When HgCu₅ in Cmmm is calculated with DFT (LDA), the volume is 12.4 Å³ per atom.

When ScMo2B6 in P6/mmm is calculated with SevenNet-l3i5 (machine-learned potential), the volume is 9.1 Å³ per atom.

When CuCAsS in R3m is calculated with DFT-PBEsol, the volume is 20.1 Å³ per atom.

When ScCa₃NSb₂ in Immm is calculated with BEEF-vdW, the volume is 24.8 Å³ per atom.

We ran DFT-HSE06 on Fe₂K₆O₅ in Cm and found that its volume is 20.4 Å³ per atom.

When ScNaS₂ in R3̄m (-3% uniaxial strain along [11-20]) is calculated with DFT-PBEsol, the volume is 19.3 Å³ per atom.

When AgKC₂ in P4₂/mmc is calculated with PET-MAD-S 1.6 (machine-learned potential), the volume is 24.6 Å³ per atom.

When Al₇Fe₂Mn₂ in C2/m is calculated with DFT-PBEsol, the volume is 13.1 Å³ per atom.

We ran SevenNet-0 (machine-learned potential) on Cd₄SrGe₃ in P4/mmm and found that its volume is 24.6 Å³ per atom.

When B₄NP₂As in Pmm2 is calculated with rev-vdW-DF2, the volume is 14.6 Å³ per atom.

When RePd5 in Cmmm is calculated with DFT-PBEsol, the volume is 14.4 Å³ per atom.

When InPTe in C2/m is calculated with rev-vdW-DF2, the volume is 28.5 Å³ per atom.